Simulation summary

Crystal & Space group & Method & Remark & Result \\
\hline
AgMg2GaS4 & I-42m & DFT-r2SCAN & - & directionally averaged hole effective mass (harmonic mean) 1.988 mₑ; frequency of the highest optical mode at Γ in the computed cell 355.7 1/cm \\
In$_{4}$S$_{4}$TeSe & Imm2 & DFT-HSE06 & doubtful & directionally averaged hole effective mass (harmonic mean) 3.075 mₑ \\